Computed values

PdPtFe2 in P4/mmm, #123, (110) surface plane, 9.5 Å thick
functional: HISS
remark: doubtful: it includes the strain energy of another functional's geometry
specific surface energy: 1.6 J/m2

ZnAgAu2 in P4/mmm, #123, (110) surface plane, 4.2 Å thick
functional: BEEF-vdW
remark: doubtful: it includes the strain energy of another functional's geometry
specific surface energy: 0.7 J/m2

WTi4Ge3 in I4/mcm, #140, (101) surface plane, 11.3 Å thick
functional: PET-OMAD-S (machine-learned potential)
specific surface energy: 2.0 J/m2

RhKSe2 in P-3m1, #164, (10-10) surface plane, 13.2 Å thick
functional: optB88-vdW
remark: doubtful: it includes the strain energy of another functional's geometry
specific surface energy: 0.7 J/m2

ZrSnO4 in I-4m2, (100) surface, 7.9 Å film
functional: rigid-ion Morse (force field)
specific surface energy: 1.9 J/m2

CdCs2GeTe4 in I-42m, #121, (100) surface plane, 18.0 Å thick
functional: HISS+SOC
remark: doubtful: it includes the strain energy of another functional's geometry
specific surface energy: 0.2 J/m2

Al2NiY in Cmmm, #65, (100) surface plane, 8.3 Å thick
functional: GGA-PBEsol
specific surface energy: 1.6 J/m2

strontium in Im-3m, #229, (111) surface plane, 10.8 Å thick
functional: r²SCAN
specific surface energy: 0.5 J/m2

InAuZr in P63mc, #186, (11-20) surface plane, 6.9 Å thick
functional: GGA-PBEsol
specific surface energy: 1.6 J/m2

GaRh2Mn in Fm-3m, #225, (110) surface plane, 4.2 Å thick
functional: PET-OMat-S (machine-learned potential)
specific surface energy: 1.8 J/m2

ordered Ta0.5Nb0.5Co in P21/m, #11, (010) surface plane, 3.9 Å thick
functional: vdW-DF2
remark: doubtful: it includes the strain energy of another functional's geometry
specific surface energy: 2.2 J/m2

Sn2Si3C2Ge3 in I-4m2, (100) surface, 3.7 Å film
functional: HSE
remark: doubtful: it includes the strain energy of another functional's geometry
specific surface energy: 0.8 J/m2

Al2Co3Mo in P4/mmm, #123, (101) surface plane, 5.2 Å thick
functional: BLYP
remark: doubtful: it includes the strain energy of another functional's geometry
specific surface energy: 2.2 J/m2

InHBr in C2/m, #12, (001) surface plane, 4.5 Å thick
functional: rev-vdW-DF2
specific surface energy: 0.1 J/m2

Ru in R-3m, (0001) surface, 10.7 Å film
functional: WC
remark: doubtful: it includes the strain energy of another functional's geometry
specific surface energy: 2.8 J/m2

KTaO3 in R-3, (11-20) surface, 8.1 Å film
functional: r²SCAN+rVV10
specific surface energy: 0.8 J/m2